DFT results

Pt6La2SiSb [Pmmn]; r²SCAN; states at the Fermi level per eV per atom of its element (La 5d): 0.40; states at the Fermi level per eV per atom of its element (La 4f): 0.044; states at the Fermi level per eV per atom of its element (Pt 5d): 0.22; states at the Fermi level per eV per atom of its element (Si 3p): 0.21; states at the Fermi level per eV per atom of its element (Sb 5s): 0.037; states at the Fermi level per eV per atom of its element (Sb 5p): 0.29
La3CBr5 [P-1]; r2SCAN+rVV10; mean Bader basin volume (La): 23.0 Å³; mean Bader basin volume (C): 15.7 Å³; mean Bader basin volume (Br): 39.5 Å³
Zn4ScBa3 [P4/mmm]; r²SCAN; unscreened plasma energy of free electrons: 3.87 eV; least unscreened plasma energy over polarisations: 2.34 eV; lowest plasmon: 9.64 eV; plasmonic quality −ε1/ε2 at 633 nm: 0.39; sunlight absorbed by an opaque piece: 38 %; daylight through a 10 nm film: 36 %
In3Gd5O [I4/mcm]; r²SCAN; elastic constant (C11): 103 GPa; elastic constant (C12): 30.4 GPa; elastic constant (C13): 46.8 GPa; elastic constant (C33): 77.6 GPa; elastic constant (C44): 42.8 GPa; elastic constant (C66): 35.1 GPa